Computed values

With r2SCAN-D4//ωB97X-D3(BJ), we obtain for the gas-phase dissociative ionization e⁻ + BBr3(SMe2) → BBr3⁺ + Me2S + 2 e⁻ (remark: not checked against measurements) a 0 K thermochemical threshold energy of 10.96 eV.